Simulation summary

| Formula | System | Method | Remark | C_Q (e²qQ/h) of ¹⁷O [MHz] |
|---|---|---|---|---|
| low-density a-InGaZnO$_{4}$ (ρ = 5.53 g/cm³) | O atom (bonded to 1 In, 2 Ga and 1 Zn at 1.90 to 2.17 Å) (the lower in coupling of 2 such), quenched sample no. 5, free of defects | r²SCAN with semicore states | such values missed their lab check; a learned potential made the glass | -2.29 |